DFT results

Crystal, System, Functional, Result
aqueous species CoF2(OH)(H2O)⁻, "tetrahedral, quartet", ωB97M-V/SMD//B3LYP-D4 with no outer waters, HOMO energy -9.059 eV; lowest unoccupied MO energy (orbital may be spatially diffuse) 0.774 eV; Gibbs energy of solvation in a continuum solvent -334.8 kJ mol⁻¹; dipole moment relative to the centre of mass 6.71 D
water-solvated [CrF2(H2O)3] complex, "square pyramidal, quintet", ωB97M-V/SMD//B3LYP-D4 with no outer waters, HOMO energy -7.870 eV; lowest unoccupied MO energy (orbital may be spatially diffuse) 0.443 eV; Gibbs energy of solvation in a continuum solvent -142.7 kJ mol⁻¹; total dipole moment 6.06 D
water-solvated [In(C6H6NO6)(H2O)3] complex, "capped octahedral, singlet, ligand bound by 1 amine N and 3 carboxyl O; ligand, in any protonation state: nitrilotriacetate", ωB97M-V/SMD//B3LYP-D4 with no outer waters, HOMO energy -9.846 eV; lowest unoccupied MO energy (orbital may be spatially diffuse) 0.267 eV; Gibbs energy of solvation in a continuum solvent -329.9 kJ mol⁻¹; total dipole moment 18.03 D
aqueous-phase [Al(C6H16NO3)(OH)(H2O)4]3+, "octahedral, singlet, ligand bound by 1 alcohol OH, protonated at alcohol O ×2, amine N and coordinated alcohol O; ligand, in any protonation state: triethanolamine", ωB97M-V/SMD//B3LYP-D4 with no outer waters, HOMO energy -10.777 eV; lowest unoccupied MO energy (orbital may be spatially diffuse) 0.362 eV; Gibbs energy of solvation in a continuum solvent -1645.6 kJ mol⁻¹; dipole moment relative to the centre of mass 7.26 D
Fe(C3H2O4)(H2O)4⁺ (aq), "octahedral, sextet, ligand bound by 2 carboxyl O; ligand, in any protonation state: malonate", ωB97M-V/SMD//B3LYP-D4 with no outer waters, HOMO energy -10.260 eV; lowest unoccupied MO energy (orbital may be spatially diffuse) -1.743 eV; Gibbs energy of solvation in a continuum solvent -487.5 kJ mol⁻¹; dipole moment relative to the centre of mass 24.26 D
ZrF(OH)2(H2O)4⁺ (aq), "pent. bipyramidal, mult. = 1", ωB97M-V/SMD//B3LYP-D4 with no outer waters, HOMO energy -11.086 eV; lowest unoccupied MO energy (orbital may be spatially diffuse) 0.433 eV; Gibbs energy of solvation in a continuum solvent -390.3 kJ mol⁻¹; dipole moment relative to the centre of mass 12.81 D
aqueous species Cu(C2H2N3)2⁻, "linear, singlet, ligand bound by 2 ring N; ligand, in any protonation state: 1,2,4-triazole", ωB97M-V/SMD//B3LYP-D4 with no outer waters, HOMO energy -8.853 eV; lowest unoccupied MO energy (orbital may be spatially diffuse) 1.083 eV; Gibbs energy of solvation in a continuum solvent -218.6 kJ mol⁻¹; dipole moment relative to the centre of mass 2.82 D
[MnF3(OH)]2− in water, "tetrahedral, sextet", ωB97M-V/SMD//B3LYP-D4 with no outer waters, HOMO energy -8.269 eV; lowest unoccupied MO energy (orbital may be spatially diffuse) 0.925 eV; Gibbs energy of solvation in a continuum solvent -889.5 kJ mol⁻¹; dipole moment relative to the centre of mass 2.23 D
aqueous C2H3O2S⁻, "singlet, protonated at thiol S; ligand, in any protonation state: thioglycolate", ωB97M-V/SMD//B3LYP-D4 with no outer waters, HOMO energy -8.897 eV; lowest unoccupied MO energy (orbital may be spatially diffuse) 0.992 eV; Gibbs energy of solvation in a continuum solvent -280.7 kJ mol⁻¹; dipole moment relative to the centre of mass 8.88 D
[MoO2F4]2− in water, "octahedral, S = 0", ωB97M-V/SMD//B3LYP-D4 with no outer waters, HOMO energy -10.392 eV; lowest unoccupied MO energy (orbital may be spatially diffuse) 0.197 eV; Gibbs energy of solvation in a continuum solvent -856.8 kJ mol⁻¹; dipole moment relative to the centre of mass 2.56 D
aqueous species InF4(H2O)2⁻, "octahedral, S = 0", ωB97M-V/SMD//B3LYP-D4 with no outer waters, HOMO energy -11.618 eV; lowest unoccupied MO energy (orbital may be spatially diffuse) 0.287 eV; Gibbs energy of solvation in a continuum solvent -397.0 kJ mol⁻¹; dipole moment relative to the centre of mass 15.51 D
[Cr(C3H4N2)(OH)(H2O)4]²⁺(aq), "octahedral, quartet, ligand bound by 1 ring N, protonated at ring N; ligand, in any protonation state: imidazole", ωB97M-V/SMD//B3LYP-D4 with no outer waters, HOMO energy -9.517 eV; lowest unoccupied MO energy (orbital may be spatially diffuse) 0.337 eV; Gibbs energy of solvation in a continuum solvent -864.6 kJ mol⁻¹; dipole moment relative to the centre of mass 6.33 D
aqueous [Ru(C2F3O2)(H2O)5]²⁺, "octahedral, doublet, ligand bound by 1 carboxyl O; ligand, in any protonation state: trifluoroacetate", ωB97M-V/SMD//B3LYP-D4 with no outer waters, HOMO energy -10.436 eV; lowest unoccupied MO energy (orbital may be spatially diffuse) -1.698 eV; Gibbs energy of solvation in a continuum solvent -1023.6 kJ mol⁻¹; dipole moment relative to the centre of mass 26.11 D
[WO(OH)(H2O)4]²⁺(aq), "distorted Oh, 2S+1 = 2", ωB97M-V/SMD//B3LYP-D4 with no outer waters, HOMO energy -9.305 eV; lowest unoccupied MO energy (orbital may be spatially diffuse) -0.506 eV; Gibbs energy of solvation in a continuum solvent -1062.0 kJ mol⁻¹; dipole moment relative to the centre of mass 14.55 D
aqueous [Al(C4H4O6)(H2O)4]⁺, "octahedral, singlet, ligand bound by 1 alcohol O and 1 carboxyl O, protonated at alcohol O and carboxyl O; ligand, in any protonation state: L-tartrate", ωB97M-V/SMD//B3LYP-D4 with no outer waters, HOMO energy -10.046 eV; lowest unoccupied MO energy (orbital may be spatially diffuse) 0.416 eV; Gibbs energy of solvation in a continuum solvent -508.1 kJ mol⁻¹; dipole moment relative to the centre of mass 25.17 D
aqueous [InF6]³⁻, "octahedral, singlet", ωB97M-V/SMD//B3LYP-D4 with no outer waters, HOMO energy -10.944 eV; lowest unoccupied MO energy (orbital may be spatially diffuse) 0.646 eV; Gibbs energy of solvation in a continuum solvent -1838.4 kJ mol⁻¹; dipole moment relative to the centre of mass 0.02 D